When a surface O atom (bonded to H and Si, and to Al of the adsorbate; donating an H bond to O; 0.1 Å below the adsorbate-free surface's top heavy atom) beside intact adsorbed AlMe3 on amorphous SiO2 with 4.1 OH groups/nm² (coverage 0.69 × 10¹⁴ cm⁻²) is calculated with r2SCAN on r2SCAN+rVV10 geometries (remark: one small patch, and a learned potential made the glass; the surface is metastable, as it has a lower form; at best metastable, as a reacted form is lower), the ground-state QTAIM charge of O is -1.57 e and the O Bader charge (core-hole state, incl. hole charge) is -0.92 e.